First-principles data

## RbBa2TaO5 (space group Immm)
DFT (LDA) results
remark: doubtful
hole mass (harmonic mean over directions): 3.050 m_e